{"compound": "Ag7Au5", "space_group": "#25", "method": "r2SCAN", "L*": 95, "a* value": -8, "b* (CIELAB color)": 33, "C* (CIELAB color)": 34}